DFT results

- As1 Be1 Sc1 Se1 (#156): HSE computed band gap 0.92 eV